Calculated properties

Ga4N2PAs in Cm, neutral As interstitial, 32-atom cell, from the pure elements; HSE (remark: doubtful: it includes the strain energy of another functional's geometry); formation energy 2.9 eV
Hf₄InTe₈ in R3̄m, No. 166, point defect V_{In} (q = 0), 52-atom cell, μ_i = μ_i(pure element); GGA-PBEsol; formation energy -0.1 eV
TiNi9Sb2 in P4/mmm, neutral Ni vacancy (site 3 of 4), 48-atom cell, from the pure elements; GGA-PBEsol; formation energy 0.7 eV
NiGe2 in Fm-3m, neutral Ge-on-Ni antisite, 24-atom cell, Ni-rich; LAK (remark: doubtful: it includes the strain energy of another functional's geometry); formation energy 2.9 eV
In₇P₂As₂Sb₃ in I4̄m2, No. 119, point defect V_{Sb} (q = 0) (site 2 of 2), 28-atom cell, μ_i = μ_i(pure element); TM (remark: doubtful: it includes the strain energy of another functional's geometry); formation energy 2.2 eV
Fe₃GaGe₂ in P6/mmm, No. 191, point defect V_{Fe} (q = 0), 36-atom cell, μ_i = μ_i(pure element); MACE-MPA-0 (machine-learned potential); formation energy 1.1 eV
Zr₃NbCu₂ in P4/mmm, No. 123, point defect V_{Cu} (q = 0), 24-atom cell, μ_i = μ_i(pure element); PET-MAD-S 1.6 (machine-learned potential); formation energy 1.3 eV
LiSnS₂ in R3̄m, No. 166, point defect Liᵢ (q = 0), 28-atom cell, μ_i = μ_i(pure element); SG4; formation energy -0.8 eV
In₃Ga₄AlN₈ in R3m, No. 160, point defect V_{In} (q = 0) (site 3 of 3), 48-atom cell, μ_i = μ_i(pure element); PET-OMat-S (machine-learned potential); formation energy 5.6 eV
In₄Al₂N₅As in Cm, No. 8, point defect In_{Al} (q = 0) (3-fold site), 36-atom cell, μ_i = μ_i(pure element); r²SCAN; formation energy 2.2 eV
Y₃Rh₂ in R3̄, No. 148, point defect Hᵢ (q = 0), 30-atom cell, μ_i = μ_i(pure element); GGA-PBEsol; formation energy -0.9 eV
Hf₃PtS₈, point defect V_{Hf} (q = 0) (site 1 of 2) in a sheet, 36-atom cell, μ_i = μ_i(pure element); r²SCAN; formation energy 10.1 eV
KAlSiO₄ in I4̄, No. 82, point defect Si_{Al} (q = 0), 28-atom cell, μ_i = μ_i(pure element); r²SCAN; formation energy 3.9 eV
YMn₂Si in R3m, No. 160, point defect V_{Si} (q = 0), 32-atom cell, μ_i = μ_i(pure element); GGA-PBEsol; formation energy 3.0 eV
Fe₃Pd₅ in Cmmm, No. 65, point defect V_{Fe} (q = 0) (next to 2 Fe and 10 Pd), 32-atom simulation cell, Pd-rich chemical potentials; r²SCAN; formation energy 0.9 eV
Mn₄Fe₂GeSi in P4̄m2, No. 115, point defect Ge_{Mn} (q = 0) (site 1 of 3), 32-atom cell, μ_i = μ_i(pure element); optPBE-vdW (remark: doubtful: it includes the strain energy of another functional's geometry); formation energy 1.9 eV